First-principles data

| formula | system | theory | remark | result |
|---|---|---|---|---|
| unfunctionalized TiC(100) | ordered monolayer of the phosphonic acid C4H11O3P (R-PO(OH)2 → RPO3H* + ½ H2, R = butyl), 4.29 molecules per nm², 2 per cell | BEEF-vdW on rev-vdW-DF2 geometries | not checked against measurements | monolayer formation energy per molecule from the uncoated substrate and the vapor (negative values favorable) -1.54 eV; substrate workfunction (WF) before SAM deposition 4.65 eV |
| clean rutile SnO₂(110) | ordered monolayer of the phosphonic acid C2H7O3P (R-PO(OH)2 → RPO3H* + H*, R = ethyl, H* on a surface anion), 2.33 molecules per nm², 1 per cell | rev-vdW-DF2 | not checked against measurements; sensitive to the slab's thickness; protons moved, so the layer isn't quite the equation's product | monolayer formation energy per molecule from the uncoated substrate and the vapor (negative values favorable) -3.84 eV; ΔE_rxn per unit area (vs uncoated surface + gas, negative if exothermic) -8.9 eV/nm² |